{"compound": "Cs2K4Be2O5", "space_group": "C2/m", "method": "DFT-r2SCAN", "average QTAIM charge of Cs [e]": 0.78, "average QTAIM charge of K [e]": 0.80, "average QTAIM charge of Be [e]": 1.73, "average QTAIM charge of O [e]": -1.64}
{"compound": "La3Au2In4", "space_group": "C2/m", "method": "DFT-r2SCAN", "average QTAIM charge of La [e]": 1.47, "average QTAIM charge of Au [e]": -1.35, "average QTAIM charge of In [e]": -0.43}
{"compound": "C8H16MnN6O8", "space_group": "P21/c", "method": "r2SCAN+rVV10", "average QTAIM charge of Mn [e]": 1.61, "average QTAIM charge of C [e]": 0.90, "average QTAIM charge of O [e]": -1.28, "average QTAIM charge of N [e]": -1.36, "average QTAIM charge of H [e]": 0.60}
{"compound": "Ta4VRu3", "space_group": "Pmmm", "method": "DFT-r2SCAN", "average QTAIM charge of Ta [e]": 0.88, "average QTAIM charge of V [e]": 0.38, "average QTAIM charge of Ru [e]": -1.30}
{"compound": "K2Sb4S7", "space_group": "C2/c", "method": "r2SCAN+rVV10", "average QTAIM charge of K [e]": 0.83, "average QTAIM charge of Sb [e]": 1.22, "average QTAIM charge of S [e]": -0.93}
{"compound": "C5H3ClCuN2O2", "space_group": "Pbcm", "method": "r2SCAN+rVV10", "average QTAIM charge of Cu [e]": 1.18, "average QTAIM charge of C [e]": 0.83, "average QTAIM charge of O [e]": -1.21, "average QTAIM charge of N [e]": -1.32, "average QTAIM charge of H [e]": 0.15, "average QTAIM charge of Cl [e]": -0.73}
{"compound": "Mg2Pt3In2", "space_group": "R-3m", "method": "DFT-r2SCAN", "average QTAIM charge of Mg [e]": 1.59, "average QTAIM charge of Pt [e]": -1.56, "average QTAIM charge of In [e]": 0.74}
{"compound": "KLaPo2", "space_group": "R-3m", "method": "r2SCAN+rVV10", "average QTAIM charge of K [e]": 0.79, "average QTAIM charge of La [e]": 1.69, "average QTAIM charge of Po [e]": -1.24}
{"compound": "Cu2NiSn3S8", "space_group": "R-3m", "method": "DFT-r2SCAN", "average QTAIM charge of Cu [e]": 0.59, "average QTAIM charge of Ni [e]": 0.88, "average QTAIM charge of Sn [e]": 1.67, "average QTAIM charge of S [e]": -0.88}
{"compound": "K3La2ThS6", "space_group": "C2/m", "method": "r2SCAN+rVV10", "average QTAIM charge of K [e]": 0.80, "average QTAIM charge of La [e]": 1.84, "average QTAIM charge of Th [e]": 2.24, "average QTAIM charge of S [e]": -1.39}
{"compound": "Ti2W4Al3C3", "space_group": "C2/c", "method": "DFT-r2SCAN", "average QTAIM charge of Ti [e]": 1.43, "average QTAIM charge of W [e]": 0.19, "average QTAIM charge of Al [e]": 0.51, "average QTAIM charge of C [e]": -1.71}
{"compound": "Ti2Rh2Sn", "space_group": "P4/mbm", "method": "DFT-r2SCAN", "average QTAIM charge of Ti [e]": 1.46, "average QTAIM charge of Rh [e]": -1.38, "average QTAIM charge of Sn [e]": -0.15}
{"compound": "Sc4NiGa", "space_group": "P21/m", "method": "DFT-r2SCAN", "average QTAIM charge of Sc [e]": 1.27, "average QTAIM charge of Ni [e]": -2.69, "average QTAIM charge of Ga [e]": -2.39}
{"compound": "Y4AlSe2", "space_group": "Cmcm", "method": "r2SCAN+rVV10", "average QTAIM charge of Y [e]": 1.40, "average QTAIM charge of Al [e]": -2.20, "average QTAIM charge of Se [e]": -1.71}
{"compound": "Ba3SrGe2O8", "space_group": "P-3m1", "method": "DFT-r2SCAN", "average QTAIM charge of Ba [e]": 1.61, "average QTAIM charge of Sr [e]": 1.60, "average QTAIM charge of Ge [e]": 2.40, "average QTAIM charge of O [e]": -1.40}
{"compound": "K4Pd(PO4)2", "space_group": "C2/m", "method": "DFT-r2SCAN", "average QTAIM charge of K [e]": 0.87, "average QTAIM charge of Pd [e]": 0.81, "average QTAIM charge of P [e]": 3.83, "average QTAIM charge of O [e]": -1.49}